First-principles data

Task: estimate the PET-MAD-S 1.6 (machine-learned potential) result for GaN2Y (space group No. 115).
Answer: G_H 42.76 GPa, Young's modulus E in the Hill approximation 116.4 GPa, elastic tensor component C11 237.0 GPa, elastic tensor component C12 69.45 GPa, elastic tensor component C13 123.2 GPa and elastic tensor component C33 158.1 GPa